First-principles data

Crystal, Space group, Theory, Result
Sc3Zr3NiTe2, P-62m, DFT (r2SCAN), principal EFG component Vzz at the Sc site -3.49 ×10²¹ V/m²; (Vxx − Vyy)/Vzz at the Sc site 0.63; magnitude of e²qQ/h at the Sc site 18.6 MHz; highest Sc NQR frequency 3.81 MHz; principal EFG component Vzz at the Zr site -4.75 ×10²¹ V/m²; (Vxx − Vyy)/Vzz at the Zr site 0.70
Li3Pa3USe8, R-3m, DFT (r2SCAN), principal EFG component Vzz at the Li site 0.01 ×10²¹ V/m²
CoTeSe, P3m1, r2SCAN+rVV10, principal EFG component Vzz at the Co site 1.85 ×10²¹ V/m²; (Vxx − Vyy)/Vzz at the Co site 0.00; magnitude of e²qQ/h at the Co site 18.8 MHz; highest Co NQR frequency 4.02 MHz; principal EFG component Vzz at the Te site -7.93 ×10²¹ V/m²; (Vxx − Vyy)/Vzz at the Te site 0.00
Ni9CuGa2, P4/mmm, DFT (r2SCAN), principal EFG component Vzz at the Cu site -0.20 ×10²¹ V/m²; (Vxx − Vyy)/Vzz at the Cu site 0.00; magnitude of e²qQ/h at the Cu site 1.06 MHz; highest Cu NQR frequency 0.530 MHz; principal EFG component Vzz at the Ga site -0.36 ×10²¹ V/m²; (Vxx − Vyy)/Vzz at the Ga site 0.00
SnBiSb2, P4/mmm, r2SCAN+rVV10, principal EFG component Vzz at the Bi site 0.58 ×10²¹ V/m²; (Vxx − Vyy)/Vzz at the Bi site 0.00; magnitude of e²qQ/h at the Bi site 5.89 MHz; highest Bi NQR frequency 0.981 MHz
Sc2Zn3Sn3, Pmmm, DFT (r2SCAN), principal EFG component Vzz at the Sc site -0.25 ×10²¹ V/m²; (Vxx − Vyy)/Vzz at the Sc site 0.66; magnitude of e²qQ/h at the Sc site 1.33 MHz; highest Sc NQR frequency 0.272 MHz
CsKGeSe2S, C2/m, r2SCAN+rVV10, principal EFG component Vzz at the S site 16.6 ×10²¹ V/m²; (Vxx − Vyy)/Vzz at the S site 0.13; magnitude of e²qQ/h at the S site 27.9 MHz; highest S NQR frequency 14.0 MHz
Nb2Ni2Rh, P4/mbm, DFT (r2SCAN), principal EFG component Vzz at the Nb site -2.87 ×10²¹ V/m²; (Vxx − Vyy)/Vzz at the Nb site 0.75; magnitude of e²qQ/h at the Nb site 22.2 MHz; highest Nb NQR frequency 3.52 MHz; principal EFG component Vzz at the Ni site 6.29 ×10²¹ V/m²; (Vxx − Vyy)/Vzz at the Ni site 0.45
Rb2HgTe2, Ibam, r2SCAN+rVV10, principal EFG component Vzz at the Rb site 2.33 ×10²¹ V/m²; (Vxx − Vyy)/Vzz at the Rb site 0.66; magnitude of e²qQ/h at the Rb site 7.52 MHz; highest Rb NQR frequency 4.02 MHz; principal EFG component Vzz at the Te site -33.9 ×10²¹ V/m²; (Vxx − Vyy)/Vzz at the Te site 0.09
Ca2CuZn3, Fmmm, DFT (r2SCAN), principal EFG component Vzz at the Cu site 3.79 ×10²¹ V/m²; (Vxx − Vyy)/Vzz at the Cu site 0.01; magnitude of e²qQ/h at the Cu site 20.2 MHz; highest Cu NQR frequency 10.1 MHz
double perovskite Sr2GdNbO6, -, DFT (r2SCAN), principal EFG component Vzz at the Sr site -4.84 ×10²¹ V/m²; (Vxx − Vyy)/Vzz at the Sr site 0.13; magnitude of e²qQ/h at the Sr site 35.7 MHz; highest Sr NQR frequency 5.94 MHz; principal EFG component Vzz at the Gd site 3.53 ×10²¹ V/m²; (Vxx − Vyy)/Vzz at the Gd site 0.24
La8Co3, R-3, DFT (r2SCAN), principal EFG component Vzz at the Co site -4.94 ×10²¹ V/m²; (Vxx − Vyy)/Vzz at the Co site 0.69; magnitude of e²qQ/h at the Co site 50.1 MHz; highest Co NQR frequency 10.2 MHz
Ca2InNbO6, P2_1/c, DFT (r2SCAN), principal EFG component Vzz at the Ca site -2.49 ×10²¹ V/m²; (Vxx − Vyy)/Vzz at the Ca site 0.41; magnitude of e²qQ/h at the Ca site 2.46 MHz; highest Ca NQR frequency 0.517 MHz; principal EFG component Vzz at the In site -2.01 ×10²¹ V/m²; (Vxx − Vyy)/Vzz at the In site 0.94
Sr2ZrSnO6, P2_1/c, DFT (r2SCAN), principal EFG component Vzz at the Sr site -4.37 ×10²¹ V/m²; (Vxx − Vyy)/Vzz at the Sr site 0.55; magnitude of e²qQ/h at the Sr site 32.3 MHz; highest Sr NQR frequency 5.24 MHz; principal EFG component Vzz at the Zr site 0.88 ×10²¹ V/m²; (Vxx − Vyy)/Vzz at the Zr site 0.47
Sc3Ru3Ge2As, P-62m, DFT (r2SCAN), principal EFG component Vzz at the As site -1.98 ×10²¹ V/m²; (Vxx − Vyy)/Vzz at the As site 0.00; magnitude of e²qQ/h at the As site 14.9 MHz; highest As NQR frequency 7.46 MHz
HgGeSe, P3m1, r2SCAN+rVV10, principal EFG component Vzz at the Ge site -7.15 ×10²¹ V/m²; (Vxx − Vyy)/Vzz at the Ge site 0.00; magnitude of e²qQ/h at the Ge site 33.9 MHz; highest Ge NQR frequency 5.65 MHz; principal EFG component Vzz at the Se site -3.49 ×10²¹ V/m²; (Vxx − Vyy)/Vzz at the Se site 0.00
MoFeP, P-62m, DFT (r2SCAN), principal EFG component Vzz at the Mo site -7.52 ×10²¹ V/m²; (Vxx − Vyy)/Vzz at the Mo site 0.20; magnitude of e²qQ/h at the Mo site 4.00 MHz; highest Mo NQR frequency 1.19 MHz; principal EFG component Vzz at the Fe site -1.14 ×10²¹ V/m²; (Vxx − Vyy)/Vzz at the Fe site 0.94
HfTa4Fe5, P4/mmm, DFT (r2SCAN), principal EFG component Vzz at the Hf site -6.18 ×10²¹ V/m²; (Vxx − Vyy)/Vzz at the Hf site 0.00; magnitude of e²qQ/h at the Hf site 503 MHz; highest Hf NQR frequency 108 MHz
YSAG (Y3Sc2Al3O12), -, DFT (r2SCAN), principal EFG component Vzz at the Al site -1.73 ×10²¹ V/m²; (Vxx − Vyy)/Vzz at the Al site 0.00; magnitude of e²qQ/h at the Al site 6.13 MHz; highest Al NQR frequency 1.84 MHz; principal EFG component Vzz at the O site 2.32 ×10²¹ V/m²; (Vxx − Vyy)/Vzz at the O site 0.65
Sc2O2Se, P-3m1, DFT (r2SCAN), principal EFG component Vzz at the Sc site -0.028 ×10²¹ V/m²; (Vxx − Vyy)/Vzz at the Sc site 0.00; magnitude of e²qQ/h at the Sc site 0.150 MHz; highest Sc NQR frequency 0.032 MHz; principal EFG component Vzz at the O site -2.11 ×10²¹ V/m²; (Vxx − Vyy)/Vzz at the O site 0.00
Sr2Zn3InGe4, P-4m2, DFT (r2SCAN), principal EFG component Vzz at the Sr site 1.57 ×10²¹ V/m²; (Vxx − Vyy)/Vzz at the Sr site 0.44; magnitude of e²qQ/h at the Sr site 11.6 MHz; highest Sr NQR frequency 1.90 MHz; principal EFG component Vzz at the In site -6.21 ×10²¹ V/m²; (Vxx − Vyy)/Vzz at the In site 0.00
MgHfWO6, P4_2nm, DFT (r2SCAN), principal EFG component Vzz at the Mg site 0.40 ×10²¹ V/m²; (Vxx − Vyy)/Vzz at the Mg site 0.64; magnitude of e²qQ/h at the Mg site 1.92 MHz; highest Mg NQR frequency 0.540 MHz; principal EFG component Vzz at the Hf site 11.8 ×10²¹ V/m²; (Vxx − Vyy)/Vzz at the Hf site 0.09
RbTlHgCl6, P312, r2SCAN+rVV10, principal EFG component Vzz at the Rb site -1.58 ×10²¹ V/m²; (Vxx − Vyy)/Vzz at the Rb site 0.00; magnitude of e²qQ/h at the Rb site 5.11 MHz; highest Rb NQR frequency 2.56 MHz; principal EFG component Vzz at the Tl site -1.11 ×10²¹ V/m²; (Vxx − Vyy)/Vzz at the Tl site 0.00
Zr3CrAl3Ge2, P-62m, DFT (r2SCAN), principal EFG component Vzz at the Ge site -5.54 ×10²¹ V/m²; (Vxx − Vyy)/Vzz at the Ge site 0.00; magnitude of e²qQ/h at the Ge site 26.2 MHz; highest Ge NQR frequency 4.37 MHz